DFT results

compound & space group & system & method & solute local moment [μB] & defect-induced change in total magnetic moment [μB] \\
\hline
fcc Co & - & substitutional rhodium impurity & RPBE & 0.6 & -1.0 \\
alpha-Ti & P63/mmc & Mg on Ti's site next to a vacancy of Ti, in the lowest form on its migration path & PBEsol & 0.0 & 0.0 \\
cubic Ni & Fm$\bar{3}$m, no. 225 & substitutional titanium impurity & PBEsol & -0.2 & -4.1 \\